## bare Ir(111) slab, surface Ir atom (bonded to 9 Ir, and to C of the adsorbate; 0.1 Å above the adsorbate-free surface's top heavy atom; one of 4 alike) beside intact adsorbed hexafluorobutadiene, coverage 0.98 per nm²
RPBE ΔSCF on r2SCAN+rVV10 geometries results
remark: its lab check passed, but had no case like this
Fermi-referenced Ir 4f7/2 XPS binding energy calibrated to a single measured peak: 60.56 eV
iridium 4f7/2 core-electron binding energy shift (ΔCEBE) from the same level in the substrate: -0.25 eV